First-principles data

At the HSE06@PBE level, orthorhombic Li4ZrS3O (space group No. 36) (+0.8% [100] uniaxial strain) shows a computed band gap of 3.8 eV.

At the PBE level, orthorhombic GaAlP2 (space group No. 26) shows a hole mass (harmonic mean over directions) of 0.341 m_e.

According to PBEsol, trigonal Hg3S2Se (space group No. 156) has a shear modulus (Hill average) of 15.12 GPa, a Young's modulus (Hill average) of 41.64 GPa, an elastic constant C11 of 82.33 GPa, an elastic constant C12 of 45.84 GPa, an elastic constant C13 of 41.02 GPa and an elastic constant C33 of 89.48 GPa.

According to SCAN, cubic BaSrHfPbO6 (space group No. 216) (cell parameters taken from BaSrHfTiO6) has a mean electron mass of 0.39 electron masses.